Ge2Bi2Te5 in P1 by PBE0 → calculated band gap 1.05 eV
In4Al2P3Sb2As in R3, -2.25% (10-10) biaxial strain, out-of-plane dimension fixed by evGW@r²SCAN → calculated band gap 0.62 eV
C4H7BrINS2 in Cc, 3 GPa by PBEsol+D3(BJ) → calculated band gap 2.25 eV
Cd4HgSe2Te3 in R3m, +3.6% uniaxial strain along [11-20], other dimensions held by HSE06 → calculated band gap 0.63 eV